{"compound": "amorphous InGaZnO4 of low density (5.53 g/cm³)", "system": "O atom (neighbours Zn at 2.02 Å (which has 5 O), Zn at 2.06 Å (4 O), In at 2.17 Å (5 O), In at 2.22 Å (6 O)), defect-free, quenched sample 6, 1 eV broadening, energy scale calibrated to ZnO's measured peak", "method": "r2SCAN with a full core hole", "remark": "not checked against measurements; a learned potential made the glass", "peak cross-section of the O K-edge absorption (1st of 3 peaks) [Mb]": 1.25, "peak cross-section of the O K-edge absorption (2nd of 3 peaks) [Mb]": 0.77, "peak cross-section of the O K-edge absorption (3rd of 3 peaks) [Mb]": 0.46}
{"compound": "amorphous oxide with a metal composition of In:Ga:Zn = 3:2:1", "system": "O atom (neighbours Zn at 1.92 Å (which has 5 O), In at 2.14 Å (5 O), In at 2.28 Å (6 O), In at 2.44 Å (5 O)), melt-quench model no. 4, without defects, 1 eV smearing, energy calibration from the experimental ZnO peak position", "method": "LAK with a full core hole on r2SCAN geometries", "remark": "not checked against measurements; a learned potential made the glass", "peak cross-section of the O K-edge absorption (1st of 4 peaks) [Mb]": 1.06, "peak cross-section of the O K-edge absorption (2nd of 4 peaks) [Mb]": 0.87, "peak cross-section of the O K-edge absorption (3rd of 4 peaks) [Mb]": 0.50, "peak cross-section of the O K-edge absorption (4th of 4 peaks) [Mb]": 0.37}
{"compound": "non-crystalline Ga-Zn oxide of metal composition Ga:Zn = 2:1", "system": "O atom (neighbours Ga at 1.83 Å (which has 4 O), Ga at 1.88 Å (5 O), Ga at 1.91 Å (4 O); 3.2 Å from the defect) at an O vacancy (charge 0; the missing O was bonded to 2 Ga and 1 Zn; nearest metals Ga at 1.5 Å, Ga at 1.6 Å, Zn at 3.3 Å, Ga at 3.3 Å and Ga at 3.5 Å), smeared by 1 eV, energy axis anchored to the peak position measured for ZnO", "method": "r2SCAN with a full core hole", "remark": "not checked against measurements; a learned potential made the glass", "peak cross-section of the O K-edge absorption (1st of 2 peaks) [Mb]": 1.00, "peak cross-section of the O K-edge absorption (2nd of 2 peaks) [Mb]": 1.06}
{"compound": "amorphous In-Zn oxide (In:Zn = 2:1)", "system": "O atom (neighbours Zn at 1.91 Å (which has 5 O), Zn at 1.92 Å (4 O), In at 2.24 Å (4 O); 3.1 Å from the defect) at an O vacancy (charge 0; the missing O was bonded to 3 In; nearest metals In at 1.3 Å, In at 1.7 Å, In at 3.4 Å, Zn at 3.5 Å and In at 3.5 Å), 1 eV broadening, energy scale calibrated to ZnO's measured peak", "method": "r2SCAN with a full core hole", "remark": "not checked against measurements; a learned potential made the glass; the structure isn't a minimum in HSE06; it may ionize in a larger cell; includes a lasting rearrangement of the glass", "peak cross-section of the O K-edge absorption (1st of 2 peaks) [Mb]": 0.93, "peak cross-section of the O K-edge absorption (2nd of 2 peaks) [Mb]": 0.63}
{"compound": "non-crystalline Ga-Zn oxide of metal composition Ga:Zn = 1:1", "system": "O atom (neighbours Ga at 1.83 Å (which has 4 O), Ga at 1.86 Å (4 O), Zn at 1.94 Å (4 O)), melt-quench model no. 4, without defects, 1 eV smearing, energy calibration from the experimental ZnO peak position", "method": "r2SCAN with half a core hole", "remark": "not checked against measurements; a learned potential made the glass", "peak cross-section of the O K-edge absorption (the only peak) [Mb]": 1.23}
{"compound": "non-crystalline In-Ga oxide of metal composition In:Ga = 1:2", "system": "O atom (of a hydroxyl; neighbours Ga at 1.87 Å (which has 5 O), In at 2.18 Å (6 O); H at 0.984 Å; 0.98 Å from the defect) at interstitial H (charge +1; as a hydroxyl; nearest metals Ga at 2.5 Å, Ga at 2.6 Å, In at 2.7 Å, Ga at 2.7 Å and In at 2.9 Å), smeared by 1 eV, energy axis anchored to the peak position measured for ZnO", "method": "r2SCAN with a full core hole", "remark": "not checked against measurements; a learned potential made the glass; includes a lasting rearrangement of the glass", "peak cross-section of the O K-edge absorption (1st of 4 peaks) [Mb]": 0.75, "peak cross-section of the O K-edge absorption (2nd of 4 peaks) [Mb]": 0.77, "peak cross-section of the O K-edge absorption (3rd of 4 peaks) [Mb]": 1.26, "peak cross-section of the O K-edge absorption (4th of 4 peaks) [Mb]": 0.69}
{"compound": "amorphous oxide with a metal composition of In:Ga:Zn = 3:1:1", "system": "O atom (neighbours Zn at 1.91 Å (which has 4 O), Zn at 1.97 Å (3 O), In at 2.04 Å (4 O); 2.39 Å from the defect) at an O vacancy (charge 0; the missing O was bonded to 2 In and 2 Zn; nearest metals Zn at 1.6 Å, Zn at 1.8 Å, In at 1.8 Å, In at 2.5 Å and Zn at 3.7 Å), smeared by 1 eV, energy axis anchored to the peak position measured for ZnO", "method": "r2SCAN with a full core hole", "remark": "not checked against measurements; a learned potential made the glass", "peak cross-section of the O K-edge absorption (1st of 2 peaks) [Mb]": 0.56, "peak cross-section of the O K-edge absorption (2nd of 2 peaks) [Mb]": 0.90}
{"compound": "non-crystalline In-Zn oxide of metal composition In:Zn = 1:2", "system": "O atom (neighbours Zn at 2.02 Å (which has 4 O), In at 2.12 Å (5 O), Zn at 2.16 Å (5 O), In at 2.19 Å (4 O); 2.85 Å from the defect) at an O vacancy (charge 0; the missing O was bonded to 2 In and 1 Zn; nearest metals Zn at 1.6 Å, In at 1.7 Å, In at 1.8 Å, In at 3.3 Å and Zn at 3.6 Å), smeared by 1 eV, energy axis anchored to the peak position measured for ZnO", "method": "r2SCAN with a full core hole", "remark": "not checked against measurements; a learned potential made the glass", "peak cross-section of the O K-edge absorption (1st of 5 peaks) [Mb]": 0.63, "peak cross-section of the O K-edge absorption (2nd of 5 peaks) [Mb]": 0.98, "peak cross-section of the O K-edge absorption (3rd of 5 peaks) [Mb]": 0.74, "peak cross-section of the O K-edge absorption (4th of 5 peaks) [Mb]": 0.50, "peak cross-section of the O K-edge absorption (5th of 5 peaks) [Mb]": 0.44}